First-principles data

Compound & Symmetry & Method & Density of states within about 0.4 eV of the Fermi level [states/eV per atom] & Spin polarisation near the Fermi level [%] & Largest spin moment on one atom [μB] \\
\hline
CsSmS2 & No. 194 & GGA-PBEsol & 1.830 & 99.81 & 5.237 \\